1. alpha-Si$_{3}$N$_{4}$ (space group P31c, No. 159), substitutional S impurity at the N site (S$_{\mathrm{N}}$) (site 3 of 4), 1 in 16: PBE+D3(BJ) (remark: doubtful: it includes the strain energy of another functional's geometry) ΔE$_{sub}$ 4.81 eV